First-principles data

compound & symmetry & theory & spacing between the uppermost valence band and the next one of like spin [eV] \\
\hline
tetragonal Na2SrIrO4 & #119 & r²SCAN & 0.41 \\